Calculated properties

According to HSE06 ΔSCF on r2SCAN geometries, an In atom (with a share of the trapped electrons; neighbours O at 2.10, 2.17, 2.24, 2.37 and 2.49 Å; nearest metal In at 3.07 Å; 1.82 Å from the defect) at an O vacancy holding one H (charge -1; as H on metal; the missing O was bonded to 2 In and 1 Zn; nearest metals In at 1.6 Å, In at 1.8 Å, Zn at 2.3 Å, In at 3.2 Å and In at 3.3 Å) in non-crystalline In-Zn oxide of metal composition In:Zn = 1:1 (remark: not checked against measurements; a learned potential made the glass; the structure isn't a minimum in HSE06; it may ionize in a larger cell; metals trap two of the electrons, and in HSE06 such forms are almost never as stable as charge +1; without the cell's charged background, about 0.2 eV higher per unit of positive charge) has an In 3d XPS binding energy shift vs. the mean over In atoms in the defect-free film of -0.03 eV.
According to r2SCAN on HSE06 geometries, a pair made of hydrogen in an interstitial position and fluorine replacing oxygen in α-alumina (charge -1, spin 1/2, about C1 symmetry, nucleus: F with 2 Al at 1.82 to 1.95 Å and 1 H at 2.00 Å, part of the defect, 2.87 Å from the atom with the most spin) (remark: this charge is never the stable one) has a site spin magnetisation (Voronoi-cell integration) of 0.071 electrons.
At the transition-state theory on rev-vdW-DF2//r2SCAN+rVV10 level, the reaction Ru(EtCp)(dmpd) → C14H19Ru* + H* (by C-H scission; Ru(EtCp)(dmpd) = (2,4-dimethylpentadienyl)(ethylcyclopentadienyl)ruthenium) at a full inhibitor layer of acetylacetone (enol) (bound by Hacac → C5H7O2* + ½ H2; 2.5 per nm²), less one molecule per cell, on pristine Ru(0001) (1.57 nm² supercell, gas pressure 10 Pa) (remark: not checked against measurements; assumes that the H is carried off; with estimated vibrations) shows a log₁₀ of the net reaction rate per surface site (s⁻¹) at 150 °C, side reactions ignored of 3.3, a log₁₀ of the net reaction rate per surface site (s⁻¹) at 250 °C, side reactions ignored of 2.5 and a log₁₀ of the net reaction rate per surface site (s⁻¹) at 350 °C, side reactions ignored of 2.0.
According to LC-ωPBE-D3(BJ)/SMD//B3LYP-D4 with no outer waters, the aqueous conversion of [As(C3H2O4)(OH)4]⁻ (trigonal bipyramidal, singlet, ligand bound by 1 carboxyl O) to [AsO2(C3H3O4)(OH)]⁻ (tetrahedral, singlet, ligand bound by 1 carboxyl O, protonated at carboxyl O) (balanced by liquid water; ligand, in any protonation state: malonate) (remark: not checked against measurements) has a standard free energy change ΔG° at 25 °C of 4.4 kJ/mol.
According to r2SCAN meta-GGA, V_O near the a-SiO2/a-InGaZnO4 interface, model 2 (d = 2.9 Å from interface 1 into a-SiO2, local coordination 2 × Si) (remark: one site in one model; includes a wider rearrangement of the stack; the carrier is trapped on other atoms nearby; not converged with the cell's size; the same calculation in HSE06 missed its lab check) has a (+2/0) charge transition level above the VBM of amorphous InGaZnO4 of 1.29 eV.
At the HSE06-D3(BJ)//r2SCAN+rVV10 level, the etch step (*O)3SiH + HCl(g) → (*O)3SiCl + H2(g) (HCl replacing H) on α-cristobalite SiO2(101) with 4.9 Si-H per nm² (A_cell = 1.63 nm²) (remark: not checked against measurements) shows a pre-reaction adsorption energy (negative = favorable) of -0.26 eV, an overall reaction energy (isolated reactants to isolated products) of -0.90 eV, a final-state energy relative to the separated reactants (products still adsorbed) of -0.98 eV and an E_des of the gaseous product of 0.08 eV.
According to HSE06 hybrid DFT, a nitrogen-site vacancy in boron nitride (F-43m, No. 216) (charge 0, spin 1/2, about D2d symmetry, nucleus: B with 4 N at 1.56 Å, 2.48 Å from the atom with the most spin, mean of 4 alike) (remark: in a test radical the isotropic part was over 25% off the all-electron value) has a ¹¹B isotropic HFCC of 7.38 MHz and an A_dip(¹¹B) (A∥ = A_iso + 2A_dip) of 0.87 MHz.
At the rev-vdW-DF2 level, NH3 adsorbed on Rh(111) precovered with 4.0 Cl per nm² (1.01 nm² cell) (remark: this method missed its lab check on clean surfaces) shows an adsorption energy (negative values indicate binding) of -1.16 eV and a ΔE_ads relative to the clean surface (positive = weaker adsorption) of -0.02 eV.